When the Hf$_\text{Sc}$ defect in trigonal Ga$_3$Ir$_2$Sc$_3$ [P31m, no. 157] (1 in 9) is calculated with HSE06 hybrid DFT, the density of states within about 0.4 eV of the Fermi energy is 0.480 states/eV per atom. We ran r²SCAN+SOC on tetragonal Ga$_2$Ag$_4$LaCa$_5$ [I4mm, no. 107] (far pair) and found that its density of states within about 0.4 eV of the Fermi energy is 0.626 states/eV per atom. When the Sn$_\text{V}$ defect in cubic AlV$_4$Se$_8$ [F$\bar{4}$3m, no. 216] (1 in 8) is calculated with DFT (PBEsol) (remark: doubtful: the cells may be in different spin or electronic states, so their differences needn't come from the stated change), the density of states within about 0.4 eV of the Fermi energy is 0.494 states/eV per atom, the degree of spin polarisation around E$_F$ is 18.09 % and the total spin moment m$_s$ of the cell is 6.232 μ_B. When the Fe$_\text{Al}$ defect (3-fold site) in D011 Al$_3$Ni (4.17% Fe) is calculated with r2SCAN meta-GGA, the density of states within about 0.4 eV of the Fermi energy is 0.316 states/eV per atom, the degree of spin polarisation around E$_F$ is -6.88 %, the total spin moment m$_s$ of the cell is 2.649 μ_B and the max. atomic spin moment m$_s$ is 2.701 μ_B. We ran r2SCAN meta-GGA on orthorhombic AgYMg$_4$ [Pmma, no. 51] and found that its density of states within about 0.4 eV of the Fermi energy is 0.460 states/eV per atom. We ran r2SCAN meta-GGA on the neutral V$_\text{Ir}$ defect (site 1 of 3) in orthorhombic Ir$_5$Fe [Cmmm, no. 65] (48-atom cell) and found that its density of states within about 0.4 eV of the Fermi energy is 0.939 states/eV per atom, its degree of spin polarisation around E$_F$ is 0.91 %, its total spin moment m$_s$ of the cell is 0.359 μ_B and its max. atomic spin moment m$_s$ is 3.255 μ_B. When Y8GaSb3Te4 [R-3m] is calculated with DFT (PBEsol), the density of states within about 0.4 eV of the Fermi energy is 0.319 states/eV per atom. We ran r2SCAN meta-GGA on the Zn$_\text{Ti}$ defect in β-AuTi$_3$ (1 in 24) (remark: doubtful: the average over energy may be far from the value at the Fermi level itself, and can even change the other way) and found that its density of states within about 0.4 eV of the Fermi energy is 1.012 states/eV per atom.